{"compound": "Ta2TiSiC4", "space_group": "P3m1", "system": "Sc_{Ta} defect (site 1 of 2), substituted fraction x = 1/8", "method": "r2SCAN", "near-Fermi-level density of states (DOS, window half-width ≈ 0.4 eV) [states/eV per atom]": 0.265}
{"compound": "hafnium rhodium germanide (HfRh3Ge2)", "space_group": "P6_3/mmc", "system": "(10-10) facet, film thickness 11.0 Å", "method": "mTASK", "work function φ [eV]": 4.14}
{"compound": "magnesium cadmium zinc telluride (MgCd5ZnTe7)", "space_group": "R3m", "system": "Se_{Te} defect (site 5 of 7), substituted fraction x = 1/21", "method": "vdW-DF-C09", "calculated widest DOS gap near the Fermi level E_F [eV]": 0.745, "calculated energy of the lowest unoccupied state relative to the highest occupied state [eV]": 0.745}
{"compound": "ordered Ga0.75Al0.25Se0.5S0.5", "space_group": "P3m1", "system": "V_{Al}⁰ defect, 32-site supercell", "method": "HSE06+D3(BJ)", "remark": "doubtful", "net μ_spin per cell [μB]": 1}
{"compound": "VMo8", "space_group": "I4/mmm", "system": "(100) surface, 9.3 Å film", "method": "r2SCAN", "work function φ [eV]": 3.97}
{"compound": "ordered HfSn0.5Ge0.5O4", "space_group": "P2/m", "method": "DD-RSH-CAM+SOC", "calculated widest DOS gap near the Fermi level E_F [eV]": 5.181, "calculated energy of the lowest unoccupied state relative to the highest occupied state [eV]": 5.181}
{"compound": "Zr3HfO8", "space_group": "Pmm2", "system": "N substituting for O (site 1 of 6), 6.25% N", "method": "MS2", "net μ_spin per cell [μB]": 1, "highest spin magnetic moment among all atomic sites [μB]": 0.535}
{"compound": "ordered Mg0.25Cd0.5Hg0.25Te", "space_group": "Pm", "system": "Cl_{Te} defect (next to 1 Cd, 2 Hg and 1 Mg), substituted fraction x = 1/16", "method": "PBEsol", "remark": "doubtful", "substitution energy E_sub [eV]": -0.43}
{"compound": "intermetallic V2Ru2Ga (110)", "space_group": "Cmcm", "system": "film thickness 5.9 Å", "method": "LDA", "near-Fermi-level density of states (DOS, window half-width ≈ 0.2 eV) [states/eV per atom]": 0.893}
{"compound": "NbSiSb", "space_group": "P4/nmm", "method": "MACE-MPA-0 (machine-learned potential)", "ΔE_f [eV/atom]": -0.40}
{"compound": "intermetallic Zr6MnInBi", "space_group": "P-6", "method": "r2SCAN-L", "mean atomic volume [Å³/atom]": 22.0}
{"compound": "Cs8SeCl5Br2", "space_group": "C2/m", "system": "near configuration", "method": "PBEsol", "calculated widest DOS gap near the Fermi level E_F [eV]": 3.030, "calculated energy of the lowest unoccupied state relative to the highest occupied state [eV]": 0.000}
{"compound": "intermetallic Hf2PdCu2", "space_group": "P4/mbm", "system": "Cd_{Pd} defect, substituted fraction x = 1/6", "method": "OFR2", "remark": "doubtful: it includes the strain energy of another functional's geometry", "substitution energy E_sub [eV]": 0.90}
{"compound": "intermetallic MgPtCu4", "space_group": "F-43m", "system": "In_{Mg} defect, substituted fraction x = 1/4", "method": "HSE06", "near-Fermi-level density of states (DOS, window half-width ≈ 0.4 eV) [states/eV per atom]": 0.277}
{"compound": "ordered Cs0.5Rb1.5PdSe2", "space_group": "Cm", "method": "SevenNet-l3i5+D3(BJ) (machine-learned potential)", "G_H [GPa]": 12.23, "polycrystalline Young's modulus (Hill) [GPa]": 32.21, "maximum zone-centre vibrational frequency of the computational cell [cm-1]": 204.5, "ΔE_mix vs. Immm Rb2PdSe2 and Immm Cs2PdSe2 [meV atom⁻¹]": 4.354, "polycrystalline Poisson's ratio ν (Hill average)": 0.317, "polycrystalline longitudinal sound velocity [km/s]": 2.986}
{"compound": "intermetallic YCu2Zn3", "space_group": "P6/mmm", "system": "Cd_{Cu} defect, substituted fraction x = 1/12", "method": "HSE06", "near-Fermi-level density of states (DOS, window half-width ≈ 0.4 eV) [states/eV per atom]": 0.377}
{"compound": "SbSe", "space_group": "C2/m", "method": "HSEsol", "calculated energy of the lowest unoccupied state relative to the highest occupied state [eV]": 0.000}
{"compound": "manganese germanide (Mn2Ge)", "system": "slab model of the (10-10) surface, thickness of about 14 Å, with substitution of the outermost Mn by Ti", "method": "BLYP", "near-Fermi-level density of states (DOS, window half-width ≈ 0.2 eV) [states/eV per atom]": 0.960, "spin polarisation of the electronic states near the Fermi level [%]": -18.05, "highest spin magnetic moment among all atomic sites [μB]": 2.383}
{"compound": "hafnium iron boride (HfFeB4)", "space_group": "Cmmm", "system": "Ga_{B} defect (site 2 of 3), substituted fraction x = 1/16", "method": "PBEsol+DMFT", "maximum long-time d-shell magnetic moment in the paramagnetic phase [μB]": 0.243, "max. instantaneous d moment [μB]": 1.686}
{"compound": "intermetallic Ta3IrRh2", "space_group": "P4/mmm", "system": "V_{Ta}⁰ defect (next to 4 Ir, 4 Rh and 4 Ta), 24-site supercell", "method": "r2SCAN", "near-Fermi-level density of states (DOS, window half-width ≈ 0.4 eV) [states/eV per atom]": 0.715}
{"compound": "calcium orthostannate", "space_group": "Pbam", "system": "Bi_{Ca} defect, substituted fraction x = 1/8", "method": "PET-OMat-S (machine-learned potential)", "substitution energy E_sub [eV]": 5.42}
{"compound": "Al2SSe2 (010)", "space_group": "Imm2", "system": "film thickness 11.3 Å", "method": "HISS", "E_vac − E_VBM [eV]": 7.47}
{"compound": "intermetallic InSnBi", "space_group": "F-43m", "method": "r2SCAN+D3(BJ)", "remark": "doubtful", "near-Fermi-level density of states (DOS, window half-width ≈ 0.4 eV) [states/eV per atom]": 0.290}
{"compound": "intermetallic GdAu2In", "space_group": "Fm-3m", "system": "Gd_{In}⁰ defect, pure-element reservoirs, 32-atom supercell", "method": "MACE-MPA-0 (machine-learned potential)", "formation enthalpy [eV]": -0.27}